- wolframite-type ScTaO4 [P2/c], -2% uniaxial strain along [010]: HSE12s+SOC computed energy band gap 6.19 eV
- Ge2MgSe2Te [Immm]: HSE06 computed energy band gap 0.46 eV
- tetragonal Ta2Pd [#129]: MS-PBEl computed energy band gap 0.00 eV
- orthorhombic RhCu [#38]: HSE06 computed energy band gap 0.00 eV